Simulation summary

DFT-LDA gives ZrSn2 [Fddd] a formation energy per atom of -0.49 eV atom⁻¹.
BEEF-vdW predicts that Rh3CuAl4 [P4/mmm] has a formation energy per atom of -0.87 eV atom⁻¹.
vdW-DF2 gives Cs2SrH4 [I4/mmm] a formation energy per atom of -0.48 eV atom⁻¹.
r²SCAN+D3(BJ) gives C3H12GaN [R3m] a formation energy per atom of -0.13 eV atom⁻¹.
SevenNet-l3i5 (machine-learned potential) predicts that LaPtAuIn [R3m] has a formation energy per atom of -0.82 eV atom⁻¹.
r2SCAN meta-GGA predicts that In3Ga3Al2N8 [R3m] has a formation energy per atom of -0.58 eV atom⁻¹.
GGA-PBEsol gives HfTi2GeO8 [Immm] a formation energy per atom of -2.83 eV atom⁻¹.
GGA-PBEsol gives Y2HfInN [P4/mmm] a formation energy per atom of -0.99 eV atom⁻¹.
MS0 gives ZrTiNi2Ge4 [P4mm] a formation energy per atom of -0.58 eV atom⁻¹.
PBEsol+SOC gives ZrCu2Sn [Fm-3m] a formation energy per atom of -0.21 eV atom⁻¹.
rMS-RPBEl predicts that Al2CTe [I-42d] has a formation energy per atom of -0.20 eV atom⁻¹.
HSE06 hybrid DFT predicts that NbCoGe [P6_3mc] has a formation energy per atom of -0.32 eV atom⁻¹.
HSE06 hybrid DFT gives LaScCu2O2Te2 [P4mm] a formation energy per atom of -1.92 eV atom⁻¹.
SevenNet-0 (machine-learned potential) predicts that Ba3HfTi2O9 [P-3m1] has a formation energy per atom of -3.22 eV atom⁻¹.
HSE06 hybrid DFT predicts that FeCu3 [P4/mmm] has a formation energy per atom of 0.11 eV atom⁻¹.
vdW-DF3-opt2 predicts that Sr2Al3 [Fdd2] has a formation energy per atom of -0.24 eV atom⁻¹.